ordered MnZr₀.₅Ti₀.₅O₃ (R3) by SevenNet-0 (machine-learned potential) → min. optical phonon freq. at Γ (imag. as negative) 131.5 cm^-1
C, two-dimensional (2D) nanosheet, +2% uniaxial strain in its plane, at right angles to a shortest lattice vector by GGA-PBEsol → min. optical phonon freq. at Γ (imag. as negative) 875.5 cm^-1